DFT results

crystal, symmetry, method, remark, formation energy [eV/atom]
Ca4MgAg, P4/mmm, AM05, -, -0.10
Hf4N, Pm-3m, PET-OMat-S (machine-learned potential), -, -0.74
MgHg6Se5Te2, R3m, SevenNet-l3i5 (machine-learned potential), -, -0.30
ScZrPd4Ga2, P-6m2, PBEsol, -, -0.82
I4BrCl, P1, PBEsol+D3(BJ), doubtful: it includes the strain energy of another functional's geometry, -0.54
Hf3TiN3, R3m, OFR2, doubtful: it includes the strain energy of another functional's geometry, -1.68
NiRhAl2, P3m1, r2SCAN, -, -0.28
In2Ga2STe3, P3m1, r2SCAN+D4, doubtful: it includes the strain energy of another functional's geometry, -0.48
Ba2RuRhSn2, P-4m2, r2SCAN, -, -0.52
CdZn3S2Te2, Pm, r2SCAN, -, -0.70
Rh2Zr3Cd, Fmmm, TPSS, doubtful: it includes the strain energy of another functional's geometry, -0.15
WV2Si6, C222, r2SCAN, -, -0.39
AuInSe2, R3m, PET-MAD-S 1.6 (machine-learned potential), -, -0.20
SrAg5, P6/mmm, vdW-DF2, -, -0.26
Au3AgCu2, P4/mmm, r2SCAN, -, -0.06
CdZn7S5Se3, P3m1, r2SCAN, -, -0.89